| formula | space group | case | experiment | theory | remark | result |
|---|---|---|---|---|---|---|
| monoclinic selenious anhydride | No. 15 | - | SeO2 (P42/mbc): formation enthalpy = -53.9 kcal/mol, or -0.779 eV/atom (298 K) | rMS-RPBEl | doubtful: it includes the strain energy of another functional's geometry | formation energy -0.5 eV/atom |
| tetragonal InAl$_4$Sb$_4$As | No. 82 | - | - | PET-OMAD-S+D3(BJ) (machine-learned potential) | - | K$_0$ 56 GPa |
| tetragonal SrPbTe$_2$ | No. 123 | constrained to the CaPbTe$_2$ lattice | - | optB88-vdW | - | elastic stiffness constant C$_{33}$ 129.6 GPa; elastic stiffness constant C$_{44}$ 10.64 GPa; ν (Hill average) 0.297 |
| BeAg2SiS4 | P1, #1 | - | - | PET-OMAD-S (machine-learned potential) | - | polycrystalline transverse sound velocity 2.321 km s⁻¹; Debye temperature derived from elastic moduli 293.3 K |
| orthorhombic zinc aluminate | No. 63 | - | ZnAl2O4 (Fd-3m): bulk modulus = 201.7 GPa | SevenNet-l3i5+D3(BJ) (machine-learned potential) | - | K$_0$ 202 GPa |
| triclinic C$_4$H$_{10}$Br$_2$CuN$_{10}$ | No. 2 | pressurized to 8 GPa | - | rVV10 | doubtful | electron effective mass m* 3.79 m₀ |
| trigonal RaAs$_2$O$_6$ | No. 162 | - | - | r²SCANh | - | calculated band-gap energy 4.9 eV |
| LiTiRhSn | F-43m | - | - | DFT (PBEsol) | - | cell volume per atom 15 Å³ per atom |
| tetragonal Hf$_4$NbN$_4$ | No. 87 | - | - | r2SCAN meta-GGA | - | K$_0$ 254 GPa |
| alpha-SnSe | Pnma | +2.4% shear strain between [100] and [010] | unstrained SnSe (Pnma): refractive index = 3.595 (extrapolated to infinite wavelength) | r²SCAN+rVV10 | - | onset of the high-absorption region (α ≥ 10/μm) 1.556 eV; spectral reflectance at 589 nm 47.61 %; 589 nm refractive index 4.802; extinction coefficient at 589 nm 1.732; 193 nm refractive index 0.976; extinction coefficient at 193 nm 2.258 |
| trigonal SnMg$_7$S$_6$Se$_2$ | No. 156 | - | - | r²SCAN+rVV10 | - | electron effective mass m* 1.11 m₀ |
| As2Se3 | - | sheet, +2.4% biaxial strain in its plane | - | DFT-LDA | - | E(ε) − E(0) 6.831 meV/atom; mean in-plane stress (σ$_{xx}$ + σ$_{yy}$)/2 (negative in compression) 1.225 N/m |